When tetragonal AgInI4 (space group I-4, tetragonal) is calculated with SCAN+rVV10, the ΔHf is -0.71 eV/atom. When ZnTlAlSeS2Te (space group P1) is calculated with DFT-HSE06, the mean interatomic distance between sulfur and its 3 nearest neighbouring atoms is 2.407 angstrom.